DFT results

With DFT-LDA, we obtain for a neutral native gold interstitial (Auᵢ) in francium gold selenide FrAuSe in Cmcm (24-atom cell, from the pure elements) (remark: doubtful: it includes the strain energy of another functional's geometry) a defect formation energy of 1.32 eV.